Simulation summary

formula  symmetry  functional  elastic constant C11 [GPa]  elastic constant C12 [GPa]  elastic constant C13 [GPa]  elastic constant C33 [GPa]  elastic constant C44 [GPa]
tetragonal Ru3Pt2  I4/mmm  SevenNet-0 (machine-learned potential)  422.5  139.8  215.6  294.3  -10.74